Computed values

r2SCAN predicts that Sr₂NiO₂ClI [#107] has a heat of formation of -2.2 eV atom⁻¹.
PBEsol predicts that MgGeAl2In2O8 [Cm] has a heat of formation of -2.1 eV atom⁻¹.
MACE-MPA-0 (machine-learned potential) gives LiGeBiS3 [P3m1] a heat of formation of -0.6 eV atom⁻¹.
r2SCAN predicts that Sr₄TaNbO₉ [#158] has a heat of formation of -3.2 eV atom⁻¹.
RPA@r2SCAN gives BeZnSeTe [#160] (remark: doubtful: it includes the strain energy of another functional's geometry) a heat of formation of -0.8 eV atom⁻¹.
SevenNet-0 (machine-learned potential) gives Y₂Pd₆In [#164] a heat of formation of -0.7 eV atom⁻¹.
LDA gives CdGa₂ [#139] (remark: doubtful: it includes the strain energy of another functional's geometry) a heat of formation of 0.1 eV atom⁻¹.
PBEsol gives KAuSe [#63] a heat of formation of -0.7 eV atom⁻¹.
PBEsol predicts that Al2ZrO5 [Cmcm] has a heat of formation of -3.2 eV atom⁻¹.
PET-OMat-S (machine-learned potential) gives Fe₄Pd₄Pt₅ [#87] a heat of formation of -0.2 eV atom⁻¹.
SevenNet-l3i5 (machine-learned potential) gives Cu₂HgSiSeS₂Te [#8] a heat of formation of -0.3 eV atom⁻¹.
r2SCAN gives In₅AlN₄Sb₂ [#156] a heat of formation of -0.2 eV atom⁻¹.
LDA predicts that TaPt₃Se₈ [#12] (remark: doubtful: it includes the strain energy of another functional's geometry) has a heat of formation of -0.4 eV atom⁻¹.
LDA gives YCo3 [R-3m] (remark: doubtful: it includes the strain energy of another functional's geometry) a heat of formation of -0.1 eV atom⁻¹.
LDA gives V₄Mo₃Ir [#123] a heat of formation of -0.2 eV atom⁻¹.
r2SCAN+D3(BJ)-ATM gives TaAu₅ [#65] a heat of formation of 0.1 eV atom⁻¹.
HSE06 gives Li₂CdSn [#216] a heat of formation of -0.4 eV atom⁻¹.
SevenNet-0 (machine-learned potential) gives Y₃PBi₂ [#164] a heat of formation of -1.2 eV atom⁻¹.
rVV10 gives ZrSnSe₂Te₂ [#10] a heat of formation of -0.6 eV atom⁻¹.
PET-OMAD-S (machine-learned potential) predicts that CdHg₄Te₅ [#82] has a heat of formation of -0.2 eV atom⁻¹.
optB88-vdW gives Ca2Rh [Pnma] a heat of formation of -0.5 eV atom⁻¹.
PET-OMat-S (machine-learned potential) predicts that MgZnSc4Se8 [F-43m] has a heat of formation of -1.5 eV atom⁻¹.
r2SCAN predicts that Hg₄SnTe₄Se [#8] has a heat of formation of -0.2 eV atom⁻¹.
BEEF-vdW gives VSn₂Se₆ [#162] (remark: not the ground state; doubtful) a heat of formation of -0.4 eV atom⁻¹.
HSE06 gives MgCuZn4O6 [P3] (remark: doubtful: it includes the strain energy of another functional's geometry) a heat of formation of -1.6 eV atom⁻¹.
PET-OMat-S (machine-learned potential) gives Sn₃Be₂Se₄Te [#160] a heat of formation of -0.4 eV atom⁻¹.
PBEsol gives MnGe₄Se₅ [#79] (remark: not the ground state) a heat of formation of -0.2 eV atom⁻¹.
r2SCAN predicts that KTi₂F₇ [#65] has a heat of formation of -3.6 eV atom⁻¹.
PBEsol gives RaSr₂RhO₅ [#71] a heat of formation of -2.2 eV atom⁻¹.
HSE06 gives TlAu₂Sb [#123] (remark: doubtful: it includes the strain energy of another functional's geometry) a heat of formation of 0.0 eV atom⁻¹.
HSE06 gives KGaTe2 [I-42d] (remark: doubtful: it includes the strain energy of another functional's geometry) a heat of formation of -0.8 eV atom⁻¹.
PET-OMAD-S (machine-learned potential) predicts that Ta₄Nb₅ [#139] has a heat of formation of 0.0 eV atom⁻¹.